Calculated properties

One N2 molecule in amorphous phase of ZrSiO₄ (at one cell's bottleneck, in a ring of 5 Zr, 4 Si and 9 O atoms, centred 1.87 Å from the nearest atom of the undisturbed glass, closest contact N to O 2.45 Å, at the transition state) was studied in r²SCAN+rVV10 (remark: a learned potential made the glass; bonds of the glass change), where its harmonic wavenumber of the guest with the glass held still (highest mode) equals 2490 cm-1, its harmonic wavenumber of the guest with the glass held still (2nd highest mode) equals 300 cm-1, its harmonic wavenumber of the guest with the glass held still (3rd highest mode) equals 240 cm-1, its harmonic wavenumber of the guest with the glass held still (4th highest mode) equals 210 cm-1 and its harmonic wavenumber of the guest with the glass held still (5th highest mode) equals 130 cm-1.